Computed values

Measurements on Mg2TiO4 (Fd-3m) find a density of 3.53 g/cm³ (298 K).
Q: What does PBE0 give for normal spinel dimagnesium titanate?
A: The calculated Eg^dir is 7.19 eV and the calculated density is 3.64 g cm⁻³.

Task: estimate the HSEsol result for SiPN [Pnma, no. 62].
Answer: calculated Eg^dir 3.12 eV, calculated density 2.93 g cm⁻³ and energy relative to competing phases 138 meV atom⁻¹